DFT results

Cu7InO4 (C2/m, no. 12) (+2.25% biaxial strain in the (001) plane, other dimensions held) was studied in HSE03, where its calculated VBM–CBM gap equals 1.2 eV.
TiTaRu4 (F-43m) was studied in MACE-MPA-0 (machine-learned potential), where its minimum optical phonon frequency ω_min at the Γ point (imaginary modes negative) equals -68.32 cm^-1.